the aqueous oxidation of the Ge-Si bond of GeH(GeH3)(SiH3)-SiH3 (a cluster model of SiGe) by HO2⁻, 3 further explicit waters, etchant at 1 mol/L, an alternative to the lowest path found, multistep oxidation by r²SCAN-D4/SMD//B3LYP-D4 (remark: this method missed its lab check; ωB97M-V's barriers for Ge and SiGe are far above those from measured etch rates) → activation free energy at 25 °C (largest rise from the reactants or any earlier minimum) 34.1 kJ mol⁻¹